Simulation summary

monoclinic Cl$_{4}$F$_{4}$Si$_{3}$ (No. 9) by an independent-particle absorption spectrum (r2SCAN+rVV10, shifted to HSE06's gap) => birefringence at 589 nm 0.213, refractive index n (λ = 589 nm) 1.76, calculated absorption onset relative to the band gap 0.03 eV
orthorhombic C$_{4}$N$_{4}$PtZn (No. 49) by r2SCAN, of the electrons alone, at long wavelengths => optical index n 1.660, Δn 0.183
trigonal Cl$_{3}$Ge$_{2}$Li (No. 164) by r2SCAN+D4 => cell volume per atom 26.1 Å³ per atom
monoclinic As$_{2}$S$_{17}$Zn$_{14}$ (No. 8) by G0W0 with the Wannier-Mott model (from r2SCAN) (remark: with the binding by the Wannier-Mott model) => calculated optical bandgap at the G0W0/BSE level 2.26 eV
hexagonal KNa$_{3}$Ra$_{2}$ (No. 194) by DFT-r2SCAN => net magnetization 0.00 μB/atom
orthorhombic AlCY (No. 63) by DFT-r2SCAN => r2SCAN plasma frequency 2.77 eV, r2SCAN square-wire resistivity ρ (w = 8 nm, T = 300 K) 40.3 μΩ-cm, Ziman resistivity ρ$_{e}$-ph at T = 77 K (r²SCAN) 1.91 μΩ-cm, temperature coefficient of resistivity (TCR) due to electron-phonon scattering at room temperature, calculated with r2SCAN 0.46 % per K, Drude relaxation time at room temperature (r2SCAN) 28.2 fs, resistivity ratio of the least conductive to the most conductive direction at the r2SCAN level 2.31
tetragonal In$_{2}$P$_{3}$S$_{12}$Sc (No. 82) by r2SCAN+rVV10 => cell volume per atom 24.0 Å³ per atom
TiAl3-type InPd$_{3}$ by linear response in r2SCAN => electron-phonon mass enhancement parameter λ at the r2SCAN level 0.13
Cs2PdSb2 (Cmcm), start: r²SCAN by G0W0 from r2SCAN => minimum direct G0W0 band gap (r2SCAN starting point) 1.67 eV, difference between the direct and fundamental band gaps (G0W0 from r2SCAN) 0.18 eV
tetragonal Li$_{2}$O$_{4}$PbSi (No. 121) by DFT-r2SCAN => m$_{e}$* 0.80 mₑ
monoclinic CClLu (No. 12) by r2SCAN+rVV10 => ΔH$_{f}$ -1.48 eV/atom
orthorhombic BaO$_{3}$Si (No. 36) by DFT-r2SCAN => ΔH$_{f}$ -3.22 eV/atom [expt.: BaO3Si (orthorhombic, P212121): formation enthalpy = -1608 kJ/mol, or -3.333 eV/atom]
CsIBr2 (R-3m) by r2SCAN+rVV10 => cell volume per atom 38.4 Å³ per atom
tetragonal MnPRh$_{3}$ (No. 129) by DFT-r2SCAN => largest atomic magnetic moment 3.75 μB, net magnetization 0.00 T, absolute value of the spin polarization at E$_{F}$ 0.0 %, energy change from FM to the most stable non-FM ordering -213 meV per magnetic atom
orthorhombic P$_{2}$TaTiZr$_{2}$ (No. 71) by DFT-r2SCAN => net magnetization 0.00 μB/atom
hexagonal Br$_{2}$Lu (No. 194) by DFT-PBE => density 5.73 g/cm3, energy relative to competing phases 122 meV atom⁻¹, cohesive energy of the solid 3.84 eV/atom
orthorhombic BaHO$_{3}$Sc (No. 26) by DD-r2SCANH with spin-orbit coupling => calculated E$_{gap}$ 5.94 eV
tetragonal Br$_{4}$CdI$_{2}$Tl$_{4}$ (No. 128) by r2SCAN+rVV10 => density 6.88 g/cm3, energy relative to competing phases 17 meV atom⁻¹, cohesive energy of the solid 2.67 eV/atom
hexagonal BaSn$_{4}$Tl (No. 191) by phonons alone in PBEsol, at 300 K => electron mean free path at room temperature 5.7 nm
cubic BaKO$_{6}$Ta$_{2}$ (No. 225) by DFT-r2SCAN => net magnetization 0.00 μB/atom
orthorhombic PPdS (No. 60) by r2SCAN+rVV10 => ε(0) 13.4
orthorhombic AlB$_{4}$Mn$_{2}$ (No. 71) by DFT-r2SCAN => largest atomic magnetic moment 2.35 μB, net magnetization 0.00 T, absolute value of the spin polarization at E$_{F}$ 0.0 %, energy change from FM to the most stable non-FM ordering -33 meV per magnetic atom
rhombohedral AlNa$_{2}$O$_{2}$ (No. 166) by DFT-PBEsol => calculated E$_{gap}$ 0.00 eV
trigonal CaCu$_{2}$S$_{2}$ (No. 164) by r2SCAN, of the electrons alone => Δn 0.047, optical index n 2.728